Calculated properties

According to PBEsol, gallium on the silicon site in 3C-carborundum (#216) (charge state -1) has a Ga–C distance to the 4 nearest C neighbors of 1.99 angstrom and a force constant k of the Ga–C stretch (4 nearest C atoms) of 8.2 eV/Å².